First-principles data

Q: What does r2SCAN meta-GGA give for Cu substituting for Si in Pt2Si (space group I4/mmm) (1 in 8)?
A: The average nearest-neighbor distance at the 8-coordinate dopant site is 2.508 Å.